Computed values

| Formula | Symmetry | Case | Functional | Cell volume per atom [Å³ per atom] |
|---|---|---|---|---|
| Pt2Ge2TeS | P2_1 | P = 5 GPa | PET-OMAD-S (machine-learned potential) | 18.1 |